DFT results

Formula & Symmetry & System & Method & Remark & Length of the most stretched Ta–N bond at 35% tensile strain [Å] & Length of the most stretched Ta–N bond at 37.5% tensile strain [Å] & Length of the most stretched Ta–N bond at 40% tensile strain [Å] \\
\hline
N1 Ta1 & P-62m & ε polymorph, pulled along [0001] with the five other stress components held at zero & DFT-r2SCAN & past the first instability in r2SCAN & 2.491 & 2.517 & 2.542 \\